Computed values

We ran MACE-MPA-0+D3(BJ) (machine-learned potential) on tetragonal ordered LaYO2I1.5Br0.5 [I4mm] and found that its ΔH_f is -3.11 eV atom⁻¹.

We ran r2SCAN+SOC on Nb4TaC5 [I4/m] and found that its ΔH_f is -0.70 eV atom⁻¹.

We ran DFT (LDA) on tetragonal Lu3PdNi2 [P4/mmm] (remark: doubtful: it includes the strain energy of another functional's geometry) and found that its ΔH_f is -0.59 eV atom⁻¹.

We ran hybrid DFT (HSE06) on orthorhombic Ta2Co2AlAs [Ama2] and found that its ΔH_f is -0.39 eV atom⁻¹.

When tetragonal CdZn2O3 [I-4m2] is calculated with DFT (PBEsol), the ΔH_f is -1.31 eV atom⁻¹.

We ran PET-OMAD-S (machine-learned potential) on tetragonal BaIn6Al2 [P4/mmm] and found that its ΔH_f is -0.10 eV atom⁻¹.

When monoclinic Mo3TaSe4Te4 [Pm] is calculated with r2SCAN+rVV10, the ΔH_f is -0.54 eV atom⁻¹.

When Zn4SeSTe2 [Aem2] is calculated with DFT (r2SCAN), the ΔH_f is -0.71 eV atom⁻¹.

We ran DFT (LDA) on tetragonal InRhCo2C [P4/mmm] (remark: doubtful: it includes the strain energy of another functional's geometry) and found that its ΔH_f is -0.09 eV atom⁻¹.

We ran GAM on rhombohedral Co2CuAl4 [R-3m] (remark: doubtful: it relaxed to a cell whose proportions differ from the given one's by over 8%) and found that its ΔH_f is -0.20 eV atom⁻¹.

We ran MS-B86bl on TaRuNi4 [F-43m] and found that its ΔH_f is -0.20 eV atom⁻¹.

We ran optPBE-vdW on Y4Ga3Sn [Pmm2] and found that its ΔH_f is -0.71 eV atom⁻¹.

When tetragonal Cd2HgSe3 [I4/mmm] is calculated with SevenNet-l3i5 (machine-learned potential), the ΔH_f is -0.33 eV atom⁻¹.

When monoclinic C8H8BrNO2 [P2_1] is calculated with rVV10, the ΔH_f is -0.31 eV atom⁻¹.

We ran DFT (LDA) on trigonal In3Al3P5Sb [P3m1] (remark: doubtful: it includes the strain energy of another functional's geometry) and found that its ΔH_f is -0.30 eV atom⁻¹.

When orthorhombic AlTi2C [Cmmm] is calculated with PET-OMat-S (machine-learned potential), the ΔH_f is -0.27 eV atom⁻¹.